Calculations on InGa5Sb4As2 [P1] with DFT-PBEsol yield a Debye temperature derived from elastic moduli of 257.5 K.
Experimentally, MgO (Fm-3m) has a Debye temperature of 940 K (from elastic constants, low-temperature limit). With DFT-r2SCAN, we obtain for MgO [Cmc21] a Debye temperature derived from elastic moduli of 602.7 K.
Calculations on SrAl2S2Se2 [Cccm] with PET-OMat-S (machine-learned potential) yield a Debye temperature derived from elastic moduli of 271.9 K.
With DFT (LDA), we obtain for NaAgS [Cmme] a Debye temperature derived from elastic moduli of 147.4 K.
With SevenNet-0 (machine-learned potential), we obtain for MgHgTe2 [Cm] a Debye temperature derived from elastic moduli of 143.2 K.
With DFT-PBEsol, we obtain for GaAl3As4 [I-42m] a Debye temperature derived from elastic moduli of 365.7 K.
Calculations on Ba2Cu3Ga [Pmm2] with DFT-HSE06 yield a Debye temperature derived from elastic moduli of 175.5 K.
Calculations on KTaN2 [I-42d] with DFT-PBEsol yield a Debye temperature derived from elastic moduli of 283.9 K.
With DFT-HSE06, we obtain for Cr2Ga [I4/mmm] a Debye temperature derived from elastic moduli of 581.6 K.
Calculations on LaPt2Al [R-3m] with DFT-PBEsol yield a Debye temperature derived from elastic moduli of 224.0 K.
With DFT-PBEsol, we obtain for NaInRuH6 [P312] a Debye temperature derived from elastic moduli of 300.4 K.
With DFT-PBEsol, we obtain for Ta5Pb [Cmmm] a Debye temperature derived from elastic moduli of 250.1 K.
With DFT-PBEsol, we obtain for Ta3Ir5 [Amm2] a Debye temperature derived from elastic moduli of 364.5 K.
Calculations on Ba2Sc2O5 [C2/m] with DFT-PBEsol yield a Debye temperature derived from elastic moduli of 388.0 K.
Calculations on AgNi3Al4 [Cmmm] with DFT-HSE06 yield a Debye temperature derived from elastic moduli of 460.3 K.
Calculations on NaLi2H3I2ClBr3 [P1] with DFT-PBEsol yield a Debye temperature derived from elastic moduli of 119.9 K.